ωB97X-D3(BJ) gives gaseous HONO (name: nitrous acid) a Hirshfeld charge of the OH group of 0.04 e, a net atomic charge of nitrogen in the Hirshfeld scheme of 0.10 e and a Hirshfeld charge on the O atom not bonded to H of -0.13 e.